Simulation summary

compound & space group & case & functional & remark & result \\
\hline
monoclinic HfO2 & P21/c & interstitial Mo, charge -3, spin 1/2, about C1 symmetry, nucleus: O with 4 Hf at 2.11 to 2.25 Å, 3.63 Å from the atom with the most spin & r2SCAN on HSE06 geometries & this charge is never the stable one & ¹⁷O quadrupole coupling constant -0.92 MHz; Voronoi spin population of the atom 0.040 electrons \\
α-quartz SiO2 & P3221 & Al on Si's site, charge 0, spin 1/2, about C1 symmetry, nucleus: O with 1 Si at 1.67 Å and 1 Al at 1.83 Å, with the most spin & r2SCAN on HSE06 geometries & HSE06, which gave the structure, may spread the hole too far & ¹⁷O quadrupole coupling constant -8.22 MHz; Voronoi spin population of the atom 0.553 electrons \\
α-Al2O3 & R-3c & interstitial Fe, charge -1, spin 1/2, about C1 symmetry, nucleus: O with 3 Al at 1.73 to 1.87 Å, 2.77 Å from the atom with the most spin & PBEsol on HSE06 geometries & this charge is never the stable one; the sign means little, as η is near 1 & ¹⁷O quadrupole coupling constant 1.62 MHz \\